First-principles data

Calculations on tetragonal Au4Rh4Zr [I4/mmm] with PET-OMat-S (machine-learned potential) yield a bulk modulus B of 183 GPa.

Calculations on rhombohedral AuO2Rh [R-3m] with BLYP (remark: without LO-TO splitting) yield a top zone-centre optical mode of 588 cm⁻¹.

Calculations on orthorhombic C6H9FO4 [P212121] (under 4 GPa) with r2SCAN+D3(BJ) yield a longest H bond length in the first coordination shell of 1.092 Å and a change in cell volume of -15.12 %.

With MACE-MPA-0 (machine-learned potential), we obtain for orthorhombic SiW7 [Fmmm] an average volume per atom of 15.7 A^3/atom.

Calculations on orthorhombic Al2CoO8S [Cmmm] ((001) plane strained biaxially by -1.6%) with PET-OMat-S (machine-learned potential) yield an elastic strain energy of 5.603 meV/atom and a mean in-plane stress (negative in compression) of -6.633 GPa.

Calculations on cubic Fe7Ru [Fm-3m] with SevenNet-l3i5 (machine-learned potential) (remark: without LO-TO splitting) yield a top zone-centre optical mode of 244 cm⁻¹.

Calculations on rhombohedral Ti7W6 [R-3m] with r2SCAN+rVV10 yield a calculated band gap of 0.00 eV.

Calculations on tetragonal Ca2CdIr4Si3 [P-4m2] with SevenNet-l3i5 (machine-learned potential) (remark: without LO-TO splitting) yield a top zone-centre optical mode of 431 cm⁻¹.

With SevenNet-l3i5+D3(BJ) (machine-learned potential), we obtain for tetragonal LaNbO4 [I41/amd] a bulk modulus B of 112 GPa. As measured, LaNbO4 (C2/c) has a bulk modulus of 111 GPa.

With HSE06, we obtain for rhombohedral Ag3As2Na3 [R-3m] (+3.6% [1-100] uniaxial strain) a unit-cell edge length c of 20.32 Å, a theoretical density of 4.673 g/cm3, an average distance from each atom to its closest neighbor of 2.768 Å, a shortest Na–neighbor distance in the first coordination shell of 2.928 Å, a longest Na bond length in the first coordination shell of 3.861 Å and a mean transverse normal strain of -1.151 %.

Calculations on cubic Ag4CdO8Zn [F-43m] with SevenNet-l3i5 (machine-learned potential) yield a formation energy per atom of -0.17 eV atom⁻¹.

Calculations on Ti2PdAuGa4 [Amm2] (on the lattice of Sc2PdAuGa4) with TM yield a density of states N(E) averaged over approximately E_F ± 0.2 eV of 0.703 states/eV per atom.